Computed values

formula, space group, case, functional, remark, effective mass of electrons [m₀]
SnSiO₄, P2, +1.5% [010] uniaxial strain, PBEsol, -, 0.49
Sr2HfTiO6, P4/mmm, at 4 GPa, PBE, -, 0.65
rhombohedral Al4C3, R-3m, +0.8% biaxial strain in the (0001) plane, PW91, doubtful, 0.35
Hg2Zn3S4Se, Imm2, +3% shear strain between [100] and [010], mBJ, -, 0.21
perovskite potassium zinc trifluoride, -, +2% [001] uniaxial strain, PBE+D3, -, 0.75
Rb2SnBr3I3, Fmm2, -, r²SCAN, -, 0.33
Ca₂In₂O₅, Ima2, under biaxial strain of -0.5% in the (001) plane, PBE, -, 0.33
Y₂CH₂, I4̄m2, -, LDA, -, 1.68
AlBN₂, P3m1, -, r²SCAN, -, 0.92
Mg₂GeSnO₆, Cc, under biaxial strain of +0.5% in the (100) plane, r2SCAN+D3(BJ), -, 0.39
LiPt₂S₃, R3̄m, -, PBEsol, -, 0.35
AgAlSeS, I2₁2₁2₁, -, LAK, -, 0.23
HgZn₃S₃Se, P3m1, -, RPBE, -, 0.13
SrAl2B2Se7, R32, -, r²SCAN, -, 0.79
zinc metatitanate (ZnTiO₃), R3̄, constrained to the CdTiO₃ lattice, PBEsol, doubtful, 2.76
Cu₂InAlTe₄, I4̄, -, PBE+D3, -, 0.05